First-principles data

crystal; symmetry; method; result; experiment
RhCu2; I4/mmm; DFT (PBE); "crystallographic density D_x 9.936 g cm⁻³; nearest-neighbor distance averaged over all atoms 2.581 Å; a 2.659 Å; lattice parameter c 10.87 Å; ⟨d⟩ from the Rh site to its 12 NNs 2.648 Å"; -
aluminum arsenide AlAs; Pa3̄; PBE0; calculated E_gap 1.77 eV; AlAs (F-43m): band gap = 2.16 eV (298 K)